First-principles data

[r²SCAN] La3IrGa (P-1), 193Ir Mössbauer spectrum: quadrupole splitting (Ir) = -4.83 mm/s, field gradient Vzz (Ir) = -29.9 ×10²¹ V/m², field gradient's asymmetry (Ir) = 0.55
[r²SCAN] Ir2Nb3Ru (Cmmm, no. 65), Ir-193 Mossbauer data: quadrupole splitting (Ir) = 1.43 mm/s, field gradient Vzz (Ir) = 9.24 ×10²¹ V/m², field gradient's asymmetry (Ir) = 0.00
[r²SCAN] In7Ir2Y (I4/mmm, no. 139), Ir-193 Mossbauer data: quadrupole splitting (Ir) = -0.65 mm/s, field gradient Vzz (Ir) = -4.22 ×10²¹ V/m², field gradient's asymmetry (Ir) = 0.00
[r2SCAN+rVV10] AuF6Ge (P-1, no. 2), Au-197 Mossbauer data: quadrupole splitting (Au) = -2.98 mm/s, field gradient Vzz (Au) = -27.9 ×10²¹ V/m², field gradient's asymmetry (Au) = 0.20
[r²SCAN] Au2CsF7 (C2/c, no. 15), Au-197 Mossbauer data: quadrupole splitting (Au) = -2.83 mm/s, field gradient Vzz (Au) = -24.8 ×10²¹ V/m², field gradient's asymmetry (Au) = 0.70
[r²SCAN] Ta6Nb2Au (C2/m), 197Au Mössbauer spectrum: quadrupole splitting (Au) = 0.42 mm/s, field gradient Vzz (Au) = 3.94 ×10²¹ V/m², field gradient's asymmetry (Au) = 0.01
[r²SCAN] Ag4AuZn8 (Pmm2, no. 25), Au-197 Mossbauer data: quadrupole splitting (Au) = -1.46 mm/s, field gradient Vzz (Au) = -13.5 ×10²¹ V/m², field gradient's asymmetry (Au) = 0.33
[r²SCAN] IrMg6Rh2 (P-3m1, no. 164), Ir-193 Mossbauer data: quadrupole splitting (Ir) = -0.11 mm/s, field gradient Vzz (Ir) = -0.68 ×10²¹ V/m², field gradient's asymmetry (Ir) = 0.00
[r2SCAN+rVV10] AuBa2P3 (Fmmm, no. 69), Au-197 Mossbauer data: quadrupole splitting (Au) = -4.70 mm/s, field gradient Vzz (Au) = -40.3 ×10²¹ V/m², field gradient's asymmetry (Au) = 0.80
[r²SCAN] Ag2AuSn (I-4m2, no. 119), Au-197 Mossbauer data: quadrupole splitting (Au) = 0.25 mm/s, field gradient Vzz (Au) = 2.38 ×10²¹ V/m², field gradient's asymmetry (Au) = 0.00
[r²SCAN] Ir2La3Mg (Ibam, no. 72), Ir-193 Mossbauer data: quadrupole splitting (Ir) = -3.70 mm/s, field gradient Vzz (Ir) = -21.8 ×10²¹ V/m², field gradient's asymmetry (Ir) = 0.79
[r2SCAN+rVV10] Au2BaBi4 (P42/mnm, no. 136), Au-197 Mossbauer data: quadrupole splitting (Au) = -0.17 mm/s, field gradient Vzz (Au) = -1.40 ×10²¹ V/m², field gradient's asymmetry (Au) = 0.90
[r²SCAN] BaCuIrZn (R3m, no. 160), Ir-193 Mossbauer data: quadrupole splitting (Ir) = 3.83 mm/s, field gradient Vzz (Ir) = 24.8 ×10²¹ V/m², field gradient's asymmetry (Ir) = 0.00
[r²SCAN] Au2Mg (Cmcm, no. 63), Au-197 Mossbauer data: quadrupole splitting (Au) = -1.10 mm/s, field gradient Vzz (Au) = -10.4 ×10²¹ V/m², field gradient's asymmetry (Au) = 0.07
[r²SCAN] Ca6IrZn2 (P21/c, no. 14), Ir-193 Mossbauer data: quadrupole splitting (Ir) = 0.91 mm/s, field gradient Vzz (Ir) = 5.60 ×10²¹ V/m², field gradient's asymmetry (Ir) = 0.55
[r²SCAN] Au2Ga2La (I4/mmm, no. 139), Au-197 Mossbauer data: quadrupole splitting (Au) = -0.09 mm/s
[r²SCAN] Ge2IrRhY2 (Pmc21, no. 26), Ir-193 Mossbauer data: quadrupole splitting (Ir) = 2.29 mm/s, field gradient Vzz (Ir) = 14.0 ×10²¹ V/m², field gradient's asymmetry (Ir) = 0.63
[r²SCAN] CuIrLaSi2 (I-4m2, no. 119), Ir-193 Mossbauer data: quadrupole splitting (Ir) = -2.67 mm/s, field gradient Vzz (Ir) = -17.3 ×10²¹ V/m², field gradient's asymmetry (Ir) = 0.00
[r²SCAN] Au2Si3Y2 (Cmcm, no. 63), Au-197 Mossbauer data: quadrupole splitting (Au) = -1.10 mm/s, field gradient Vzz (Au) = -10.3 ×10²¹ V/m², field gradient's asymmetry (Au) = 0.11
[r²SCAN] Ti5AuZn6 (Immm), 197Au Mössbauer spectrum: quadrupole splitting (Au) = 1.39 mm/s, field gradient Vzz (Au) = 12.8 ×10²¹ V/m², field gradient's asymmetry (Au) = 0.36
[r²SCAN] AuHf2Mo (P4/mmm, no. 123), Au-197 Mossbauer data: quadrupole splitting (Au) = -2.65 mm/s, field gradient Vzz (Au) = -24.9 ×10²¹ V/m², field gradient's asymmetry (Au) = 0.00
[r²SCAN] Cu3Au3Ga (P63/m), 197Au Mössbauer spectrum: quadrupole splitting (Au) = 0.46 mm/s, field gradient Vzz (Au) = 3.92 ×10²¹ V/m², field gradient's asymmetry (Au) = 0.85
[r²SCAN] AuSc4Se3 (P2/c), 197Au Mössbauer spectrum: quadrupole splitting (Au) = 2.27 mm/s, field gradient Vzz (Au) = 19.0 ×10²¹ V/m², field gradient's asymmetry (Au) = 0.90
[r²SCAN] HfIrRhSn (F-43m, no. 216), Ir-193 Mossbauer data: quadrupole splitting (Ir) = 0.03 mm/s, field gradient Vzz (Ir) = 0.182 ×10²¹ V/m², field gradient's asymmetry (Ir) = 0.00
[r²SCAN] Ca3Ir2Zn3 (Cmcm, no. 63), Ir-193 Mossbauer data: quadrupole splitting (Ir) = -1.73 mm/s, field gradient Vzz (Ir) = -10.1 ×10²¹ V/m², field gradient's asymmetry (Ir) = 0.83
[r2SCAN+rVV10] BiIrTe (P21/c, no. 14), Ir-193 Mossbauer data: quadrupole splitting (Ir) = -1.02 mm/s, field gradient Vzz (Ir) = -6.10 ×10²¹ V/m², field gradient's asymmetry (Ir) = 0.75
[r²SCAN] AuHf2Pt3 (P4mm, no. 99), Au-197 Mossbauer data: quadrupole splitting (Au) = -1.97 mm/s, field gradient Vzz (Au) = -18.6 ×10²¹ V/m², field gradient's asymmetry (Au) = 0.00
[r²SCAN] Ge5Ir2 (C2/c, no. 15), Ir-193 Mossbauer data: quadrupole splitting (Ir) = 3.02 mm/s, field gradient Vzz (Ir) = 18.5 ×10²¹ V/m², field gradient's asymmetry (Ir) = 0.60
[r²SCAN] ordered AuIn0.5Ga1.5 (P-4m2, no. 115), Au-197 Mossbauer data: quadrupole splitting (Au) = 0.06 mm/s, field gradient Vzz (Au) = 0.56 ×10²¹ V/m², field gradient's asymmetry (Au) = 0.46
[r²SCAN] AgAuSr2 (Pmc21, no. 26), Au-197 Mossbauer data: quadrupole splitting (Au) = 1.47 mm/s, field gradient Vzz (Au) = 13.2 ×10²¹ V/m², field gradient's asymmetry (Au) = 0.58
[r²SCAN] Ir2La5Pt (Cmcm, no. 63), Ir-193 Mossbauer data: quadrupole splitting (Ir) = -1.34 mm/s, field gradient Vzz (Ir) = -8.55 ×10²¹ V/m², field gradient's asymmetry (Ir) = 0.33
[r²SCAN] AuIrS2 (C2/c, no. 15), Ir-193 Mossbauer data: quadrupole splitting (Ir) = 3.47 mm/s, field gradient Vzz (Ir) = 20.7 ×10²¹ V/m², field gradient's asymmetry (Ir) = 0.74